{"compound": "Mo3SnS5Se3", "space_group": "P3m1", "method": "HSE06+D3(BJ)", "theoretical widest gap near the Fermi level [eV]": 0.415, "theoretical gap between filled and empty levels [eV]": 0.415}
{"compound": "tetragonal GdNbO4(001) surface", "system": "5.5 Å thick film", "method": "HSEsol", "electron affinity [eV]": 2.51}
{"compound": "orthorhombic PbCl2", "system": "Ga replacing Pb (Ga_Pb), 1/8 substitution", "method": "TASK", "net spin moment of the cell [μB]": 1, "largest spin moment on one atom [μB]": 0.420}
{"compound": "PbCdSn2Te4(010) surface", "space_group": "C2/m", "system": "4.4 Å thick film", "method": "r2SCAN", "surface energy [J/m²]": 0.14}